DFT results

Compound & Symmetry & System & Method & Remark & Computed bandgap energy [eV] & observed \\
\hline
InB4NAs4 & R3m, No. 160 & -1.2% isotropic strain within the (10-10) plane & DFT-LDA & - & 0.3 & - \\
WRu3Co2 & P-6m2, No. 187 & - & HSE06 hybrid DFT & - & 0.0 & - \\
MgCd2SSe2 & Cmc21, No. 36 & - & WC & - & 1.3 & - \\
Ag2ScInS4 & I-4, No. 82 & - & PBEsol0+SOC & - & 3.2 & - \\
chalcopyrite AgInSe2 & - & - & HISS & - & 1.3 & band gap = 1.24 eV (chalcopyrite, 300 K) \\
Cu2CdSnTe2S2 & Fmm2, No. 42 & - & r2SCAN+D3(BJ) & doubtful: the gap is so narrow that the bands may be crossed or inverted & 0.1 & - \\
Nb5Al3 & Cmmm & - & HISS & - & 0.0 & - \\
PbBrI & R-3m, No. 166 & -2% isotropic strain within the (0001) plane & HSE12s & - & 2.7 & - \\